DFT results

HSE06 predicts that a substitutional Y impurity at the Ca site neighboring a H interstitial defect (Y_Ca–H_i) in calcium fluoride (space group Fm-3m, #225) (remark: Y_Ca–H_i(+2) is lower with its parts further apart) has a metastable transition level above valence band (+2/+1) of 5.77 eV and a metastable transition level below conduction band (+2/+1) of 3.68 eV.

r2SCAN+rVV10 predicts that Tl2HgBr2Cl2 (space group C2/m) has an energy of formation of -0.9 eV per atom.

r2SCAN+U predicts that NiMg2O3 (space group C2/m, #12) has a volume of 9 Å³ per atom.

r2SCAN+U predicts that TaV2O6 (space group Amm2) has an energy above hull of 7 meV/atom, a density of 6.55 g/cm³ and a formation energy with spin-orbit coupling of -2.786 eV/atom.

HSE06 predicts that a substitutional Mn impurity at the W site (Mn_W) in WAcTmO6 (space group P312, #149) (remark: 4f levels left out) has a transition level above valence band (+2/+1) of 0.03 eV, a transition level below conduction band (+2/+1) of 4.65 eV, a transition level above valence band (+1/0) of 0.51 eV, a transition level below conduction band (+1/0) of 4.16 eV, a transition level above valence band (0/-2) of 1.43 eV and a transition level below conduction band (0/-2) of 3.24 eV.

r2SCAN+rVV10 with HSE06 band edges predicts that a substitutional Mg impurity at the Y site (Mg_Y) in CuYCaTeSe2 (space group Cmcm, #63) (in the growth environment that most promotes this defect) has a formation energy with Fermi level at valence band top (charge 0) of 1.16 eV and a formation energy with Fermi level at valence band top (charge -1) of 1.19 eV.

r2SCAN with HSE06 band edges predicts that a Ce-on-Au substitution in monoclinic AuAsO4 (space group C2/c, #15) (remark: further charges may be stable) has a unpaired electrons (charge +1) of 0.00, a unpaired electrons (charge 0) of 1 and a unpaired electrons (charge -2) of 1.

DD-RSH-CAM gives a substitutional F impurity at the S site (F_S) in HgCu2GeSeS3 (space group Cm, #8) (at (0.35, 0.28, 0.22) on the 4b Wyckoff position) a transition level above valence band (+1/0) of 1.26 eV and a transition level below conduction band (+1/0) of 0.00 eV.

r²SCAN predicts that a (011)-oriented Cr2ThB6 surface (space group Immm, #71) (B-terminated, with Th beneath and, on the other side, CrB-terminated, with B beneath) has a mean surface energy of 2.98 J/m² and a mean tensile surface stress averaged over directions of 1.2 N/m.

r2SCAN+U predicts that a (001)-oriented VHfO4 surface (space group C2/m, #12) (O-terminated, with O and HfV beneath, from the bulk band edges) has an electron affinity of 4.5 eV.

HSE06 gives a substitutional Al impurity at the Hf site neighboring a substitutional N impurity at the O site (Al_Hf–N_O) in baddeleyite-type hafnium dioxide a transition level above valence band (+3/+2) of 1.52 eV, a transition level below conduction band (+3/+2) of 4.17 eV, a transition level above valence band (+2/-2) of 2.41 eV and a transition level below conduction band (+2/-2) of 3.28 eV.

HSE06 predicts that the random-alloy phase of Cu2Zn0.083Mg0.917SiSe4 (space group Pmn2_1, #31) has a computed band gap with spin-orbit coupling of 2.04 eV and a computed gap bowing of 0.18 eV.

r2SCAN with HSE06 band edges predicts that a H interstitial defect (H_i) in zinc-blende indium(III) nitride has a transition level above valence band (+1/0) of 0.46 eV and a transition level below conduction band (+1/0) of 0.01 eV.

HSE06 predicts that Y on Zr's site in HfZrO4 (space group Pc) (an ordered alloy) has a transition level above valence band (0/-1) of 0.58 eV and a transition level below conduction band (0/-1) of 5.00 eV.

r2SCAN with HSE06 band edges gives Hf vacancy in Ca2HfZrO6 (space group P21/c) a zero phonon line (electron capture at charge 0) of 3.61 eV, a relaxation energy (electron capture at charge 0) of 3.22 eV, a mean phonon energy (electron capture at charge 0) of 46 meV, a lower bound on the Huang Rhys factor (electron capture at charge 0) of 70.4 and a classical barrier to nonradiative capture (electron capture at charge 0) of 0.01 eV.

r2SCAN with HSE06 band edges gives a vacant Zn site (Va_Zn) in Ga2Zn3CdAg2S8 (space group P1, #1) (at (0.49, 0.83, 0.76), Wyckoff 1a) (remark: further charges may be stable) an emission width at 300 K (electron capture at charge -1) of 0.29 eV.